Calculated properties

TASK run on near-interface C_Si in SiO2/4H-SiC (polar faces), interface 1 (SiO2 on the silicon face, (0001), of 4H-SiC), 0.8 Å into the 4H-SiC (remark: one site in one model; includes a wider rearrangement of the stack; the same calculation in HSE06 missed its lab check) finished: transition level above valence band of 4H-SiC (+2/0) = 0.16 eV
HISS run on O vacancy near the Al2O3/4H-SiC(0001) interface, 4H-SiC(000-1)/a-Al2O3, C face, interface 2, 1.8 Å into a-Al2O3, site coordinated by 3 Al (remark: one site in one model; the glass itself may hold the carrier; the same calculation in HSE06 missed its lab check) finished: transition level above valence band of 4H-SiC (0/-1) = 2.74 eV